Computed values

Task: estimate the HSE06 hybrid DFT result for Pd_Al in ordered In0.5Al0.5P [P-4m2].
Answer: zero-phonon energy for electron capture at a centre of charge 0 1.51 eV, lattice relaxation energy for electron capture by the 0 charge state 0.18 eV, average vibrational quantum for electron capture by a centre of charge 0 34 meV, HR factor S, lower limit (e⁻ capture, charge state 0) 5.3, classical ΔE_b for nonradiative electron capture at charge 0 2.39 eV and peak photon energy emitted if electron capture by the 0 charge state is radiative 1.32 eV

Task: estimate the PBEsol on HSE06 geometries result for N on O's site next to interstitial H in MgO [Fm-3m] (charge -1, spin 1/2, about Cs symmetry, nucleus: Mg with 1 H at 1.87 Å and 6 O at 2.07 to 2.19 Å, 1.87 Å from the atom with the most spin) (remark: this charge is never the stable one).
Answer: ²⁵Mg quadrupolar coupling constant C_Q -1.82 MHz and Voronoi atomic spin population ρ 0.002 electrons

Task: estimate the dielectric-dependent range-separated hybrid r²SCAN result for substitutional F on the S site in a freestanding pentagonal PdS2 monolayer.
Answer: ground-state charge for electron chemical potential at midgap 0.00 e, stable charge state, max. 0.00 e and minimum stable charge state -1 e

Q: What does TASK on r²SCAN geometries give for GaAlAs2 (P-4m2) with Be on 12.5% of the Al sites (1.4×10²¹ cm⁻³) (ordered alloy, periodic array of neutral dopants, at the undoped r2SCAN lattice, no spin-orbit coupling) (remark: not checked against measurements)?
A: The depth of the Fermi level below the VBM is 0.294 eV and the Fermi level position below the conduction band minimum is 2.222 eV.